Calculated properties

We ran DFT (PBEsol) on AuRh in P4/mmm, tetragonal and found that its net magnetic moment is 0.13 μB/atom.